Calculated properties

Within r2SCAN, ordered Hf0.5Zr0.5SiO4 in I-4m2 is found to have a m_h (∥ ab) of 1.9 mₑ and an effective mass of holes in the c direction of 6.1 mₑ.